We ran DFT-PBEsol on tetragonal RbLiMgF₄ (#123) (remark: doubtful) and found that its hole mass (harmonic mean over directions) is 4.088 m_e.

When BaCl2 (P-62m) (-1% uniaxial strain along [11-20]) is calculated with DFT-PBEsol, the hole mass (harmonic mean over directions) is 1.084 m_e, the energy relative to the unstrained cell is 0.353 meV/atom and the uniaxial stress, positive in tension is -0.408 GPa.

We ran DFT (LDA) on a sheet of ordered W₀.₅Mo₀.₅S₁.₅Se₀.₅ (-0.8% in-plane uniaxial strain perpendicular to the shortest lattice vector) (remark: doubtful) and found that its hole mass (harmonic mean over directions) is 0.507 m_e.

We ran PW91 on hexagonal MoSeTe (#187) (remark: doubtful) and found that its hole mass (harmonic mean over directions) is 0.963 m_e.

When monoclinic ordered In₀.₅Ga₁.₅O₃ (#8) (under uniaxial strain of +2.4% in the [001] direction, other dimensions fixed) is calculated with DFT-PBE (remark: doubtful: the differences between the cells may be largely numerical noise or rounding), the hole mass (harmonic mean over directions) is 3.836 m_e.

We ran DFT (LDA) on tetragonal TiSi₃C₄ (#115) and found that its hole mass (harmonic mean over directions) is 0.671 m_e.

When trigonal HfTi₂O₆ (#164) (in the unit cell of HfZr₂O₆) is calculated with DFT (LDA), the hole mass (harmonic mean over directions) is 0.664 m_e.

We ran DFT-PBE on Ge2SiN4 (Imma) (remark: doubtful) and found that its hole mass (harmonic mean over directions) is 0.891 m_e.

We ran DFT-PBE on tetragonal Al₅N₄As (#82) (remark: doubtful) and found that its hole mass (harmonic mean over directions) is 2.056 m_e.

When Al7P4As2Sb (P1) (on the lattice of Ga7P4As2Sb) is calculated with PBE+D3(BJ), the hole mass (harmonic mean over directions) is 0.355 m_e.

When tetragonal NaAgCl₂ (#123) is calculated with LDA+SOC, the hole mass (harmonic mean over directions) is 0.646 m_e.

When tetragonal ordered CdTe₀.₅Se₀.₅ (#115) (-3.6% equibiaxial strain in (110)) is calculated with DFT-PBEsol, the hole mass (harmonic mean over directions) is 0.108 m_e, the energy relative to the unstrained cell is 11.87 meV/atom and the mean in-plane stress, positive in tension is -1.654 GPa.

We ran DFT-PBEsol on tetragonal CdGa₂GeN₄ (#82) (-1.5% equibiaxial strain in (001)) (remark: doubtful) and found that its hole mass (harmonic mean over directions) is 0.306 m_e.

We ran DFT-PBEsol on In2YAl3N6 (Cm) (-1% biaxial strain in the (001) plane) and found that its hole mass (harmonic mean over directions) is 1.317 m_e, its energy relative to the unstrained cell is 2.181 meV/atom and its mean in-plane stress, positive in tension is -2.654 GPa.

We ran DFT-PBE on monoclinic In₂SiGeO₇ (#8) (remark: doubtful) and found that its hole mass (harmonic mean over directions) is 2.373 m_e.

We ran DFT (LDA) on half-Heusler HfNiSi (+3% biaxial (001) strain at constant perpendicular cell length) and found that its hole mass (harmonic mean over directions) is 0.594 m_e.

We ran revPBE on tetragonal CaCdF₄ (#123) (-1.6% equibiaxial strain in (100)) and found that its hole mass (harmonic mean over directions) is 2.035 m_e.

When orthorhombic ZnSiO₃ (zinc metasilicate) (#72) (ε_[010] = -0.5%, uniaxial) is calculated with DFT-PBEsol, the hole mass (harmonic mean over directions) is 1.569 m_e, the energy relative to the unstrained cell is 0.050 meV/atom and the uniaxial stress, positive in tension is -0.162 GPa.

When trigonal ordered CuGa₀.₅Al₀.₅O₂ (#164) is calculated with LDA+U (remark: doubtful), the hole mass (harmonic mean over directions) is 2.829 m_e.

When trigonal Zn₄Ta₂O₉ (#165) (-0.5% equibiaxial strain in (0001)) is calculated with DFT-r2SCAN, the hole mass (harmonic mean over directions) is 1.475 m_e, the energy relative to the unstrained cell is 0.596 meV/atom and the mean in-plane stress, positive in tension is -1.768 GPa.

We ran DFT-PBEsol on monoclinic ordered MgGe₀.₅Si₀.₅N₂ (#7) ([100]–[010] shear strain: +4.5%) and found that its hole mass (harmonic mean over directions) is 1.689 m_e, its energy relative to the unstrained cell is 5.439 meV/atom and its shear stress is 3.448 GPa.

We ran DFT (LDA) on trigonal GaAl₂BN₄ (#156) and found that its hole mass (harmonic mean over directions) is 0.758 m_e.

When monoclinic ordered Cd₀.₅Zn₀.₅WO₄ (#3) (+3% equibiaxial strain in (010)) is calculated with DFT-PBEsol (remark: doubtful), the hole mass (harmonic mean over directions) is 1.472 m_e.

We ran DFT (LDA) on orthorhombic Pb₂BiTaO₆ (#25) (remark: doubtful) and found that its hole mass (harmonic mean over directions) is 1.379 m_e.